DFT (LDA) run on H₂SeSr₂ [I4/mmm, #139], shear strain of +2.25% between the [110] and [001] directions finished: lowest optical phonon at the zone centre (negative if imaginary) = 102.9 cm⁻¹, mean electronic relative permittivity = 5.350, long-wavelength refractive index (mean over directions) = 2.313
HSEsol run on Al₄CuInO₈ [R3m, #160], at the lattice parameters of CuAl₄GaO₈ finished: lowest optical phonon at the zone centre (negative if imaginary) = 108.1 cm⁻¹
MACE-MPA-0 (machine-learned potential) run on AlCuGaRu [F4̄3m, #216] finished: lowest optical phonon at the zone centre (negative if imaginary) = 135.0 cm⁻¹
DFT (PBEsol) run on Bi₂CdK₄ [R3̄m, #166] finished: lowest optical phonon at the zone centre (negative if imaginary) = 19.38 cm⁻¹
PET-MAD-S 1.6 (machine-learned potential) run on TlCu3O2 [P2], at 20 GPa finished: lowest optical phonon at the zone centre (negative if imaginary) = 11.43 cm⁻¹
DFT (r2SCAN) run on AlCu [P6/mmm], +2.4% uniaxial strain along [1-100], other dimensions held finished: lowest optical phonon at the zone centre (negative if imaginary) = 92.10 cm⁻¹
hybrid DFT (HSE06) run on CoNiAgCu [Pmm2] finished: lowest optical phonon at the zone centre (negative if imaginary) = 25.49 cm⁻¹
HISS run on Pt2Mo-type Ni₂V finished: lowest optical phonon at the zone centre (negative if imaginary) = 177.6 cm⁻¹
DFT (LDA) run on AlGaTe₃ [P2₁/m, #11] finished: lowest optical phonon at the zone centre (negative if imaginary) = 18.10 cm⁻¹
hybrid DFT (HSE06) run on TaW₈Zr [P1̄, #2] finished: lowest optical phonon at the zone centre (negative if imaginary) = 133.6 cm⁻¹
DFT (r2SCAN) run on Cd₃MgS₄ [P4̄3m, #215] finished: lowest optical phonon at the zone centre (negative if imaginary) = 54.79 cm⁻¹, mean lattice thermal conductivity at 300 K = 9.388 W/(m K), mean lattice thermal conductivity at 300 K with a single isotope of each element = 9.774 W/(m K)
PET-OMAD-S+D3(BJ) (machine-learned potential) run on AlCuTe₂ [Pm, #6], at p = 2 GPa finished: lowest optical phonon at the zone centre (negative if imaginary) = 42.10 cm⁻¹
DFT (PBEsol) run on Cl₅Fr₂Na₃ [C2/m, #12] finished: lowest optical phonon at the zone centre (negative if imaginary) = 37.36 cm⁻¹
PET-OMAD-S (machine-learned potential) run on AsLa₂Se [R3̄m, #166] finished: lowest optical phonon at the zone centre (negative if imaginary) = 86.66 cm⁻¹
rVV10 run on Pt₂Se₆Zr [P3̄m1, #164], at p = 8 GPa finished: lowest optical phonon at the zone centre (negative if imaginary) = 44.13 cm⁻¹
DFT (r2SCAN) run on AlInSe₃TeZn [P1, #1] finished: lowest optical phonon at the zone centre (negative if imaginary) = 68.42 cm⁻¹, mean electronic relative permittivity = 6.727, long-wavelength refractive index (mean over directions) = 2.594
SevenNet-l3i5 (machine-learned potential) run on Pt₄V [I4/m, #87] finished: lowest optical phonon at the zone centre (negative if imaginary) = 73.44 cm⁻¹
hybrid DFT (HSE06) run on PbSnTe2 [R3m], -2.4% uniaxial strain along [1-100] finished: lowest optical phonon at the zone centre (negative if imaginary) = 40.96 cm⁻¹
rev-vdW-DF2 run on 1T-PdTe₂, uniaxial strain ε = -1% along [112̄0] finished: lowest optical phonon at the zone centre (negative if imaginary) = 78.09 cm⁻¹
hybrid DFT (HSE06) run on CSi [Amm2, #38] finished: lowest optical phonon at the zone centre (negative if imaginary) = 157.7 cm⁻¹
DFT (r2SCAN) run on CdSnAsSb [R3m], +4.5% uniaxial strain along [0001], other dimensions held finished: lowest optical phonon at the zone centre (negative if imaginary) = 41.01 cm⁻¹
r2SCAN+D3(BJ) run on BrH₄ILi₂O₂ [Pmm2, #25], uniaxial ε_[001] = +1%, ε⊥ = 0 finished: lowest optical phonon at the zone centre (negative if imaginary) = 45.18 cm⁻¹, mean electronic relative permittivity = 3.012, long-wavelength refractive index (mean over directions) = 1.736
DFT (PBEsol) run on LaO₆SbZr [P312, #149] finished: lowest optical phonon at the zone centre (negative if imaginary) = 90.55 cm⁻¹, mean electronic relative permittivity = 4.268, mean lattice thermal conductivity at 300 K = 5.052 W/(m K), lattice thermal conductivity across the c axis at 300 K = 5.413 W/(m K), lattice thermal conductivity along the c axis at 300 K = 4.330 W/(m K), mean lattice thermal conductivity at 300 K with a single isotope of each element = 5.068 W/(m K)
PET-OMat-S (machine-learned potential) run on Au₃SnSr₂ [R3̄m, #166] finished: lowest optical phonon at the zone centre (negative if imaginary) = 17.50 cm⁻¹